When the (110) Mn2RuSi surface (F-43m, no. 216) (outermost layer Mn2RuSi, subsurface Mn2RuSi) is calculated with r2SCAN, the outer atoms move out from slab middle (Si) is 0.01 Å and the outer atoms move out from slab middle (Ru) is -0.15 Å.
We ran DD-RSH-CAM on the point defect I_Te in Bi3SbTe6 (R-3m, no. 166) (Wyckoff site 3a, x = 0, y = 0, z = 0) and found that its transition level above valence band (+1/0) is 0.55 eV and its transition level below conduction band (+1/0) is 0.00 eV.
When the point defect V_Ta in Tl3Cu3Ta2S8 (C2, no. 5) (in the growth limit that most favours this defect) is calculated with r2SCAN+rVV10 with HSE06 band edges (remark: further charges may be stable), the formation energy with Fermi level at valence band top (charge +3) is 0.94 eV, the formation energy with Fermi level at valence band top (charge +1) is 0.73 eV, the formation energy with Fermi level at valence band top (charge 0) is 1.33 eV, the formation energy with Fermi level at valence band top (charge -1) is 2.43 eV, the formation energy with Fermi level at valence band top (charge -2) is 4.01 eV and the formation energy with Fermi level at valence band top (charge -3) is 5.43 eV.
We ran r2SCAN on the (111) Mg5CrS6 surface (C2/m, no. 12) (outermost layer Mg2S2, subsurface MgCrS2) and found that its outer atoms move out from slab middle (Mg) is -0.21 Å and its outer atoms move out from slab middle (S) is 0.07 Å.
When the (001) wolframite-type ScTaO4 surface (P2/c, no. 13) (outermost layer O, subsurface O and ScTa, from the bulk band edges) is calculated with r2SCAN, the electron affinity is 2.8 eV.
We ran r2SCAN on the (11-1) MnOF2 surface (P21/c, no. 14) (outermost layer F, subsurface F and MnF, from the bulk band edges) and found that its ionization energy is 6.2 eV.
When the Al_Si–Y_Hf complex in zircon-type HfSiO4 is calculated with HSE06, the binding energy (positive if they attract) (Fermi level at mid-gap) is -0.46 eV, the binding energy (positive if they attract) (Fermi level at the conduction band's bottom) is -0.46 eV and the binding energy (positive if they attract) (between neutral defects) is 0.25 eV.
When the As_N–Ge_Ga complex in GaN is calculated with HSE06 (remark: shallow levels aren't counted), the only stable charge is 1 e.
When the (101) Nb6MoMn surface (I4/mmm, no. 139) (outermost layer a half-occupied layer of Mn, subsurface Nb) is calculated with r2SCAN, the surface energy is 2.5 J/m2.
When a self-trapped electron in Zn2Te3O8 (C2/c) is calculated with r2SCAN, the trapping energy is 1.03 eV, the level below conduction band is 2.72 eV, the distortion energy is 1.69 eV and the hopping barrier is 0.51 eV.
We ran r2SCAN+rVV10 with HSE06 band edges on the point defect F_Se in MgHgCd2Se4 (I-42m, no. 121) and found that its transition level above valence band (+1/-1) is 1.37 eV and its transition level below conduction band (+1/-1) is 0.24 eV.
We ran HSE06 on As_i diffusion in zinc-blende ZnS (F-43m, no. 216) (1+ charge state) and found that its migration barrier (in all three dimensions) is 0.82 eV.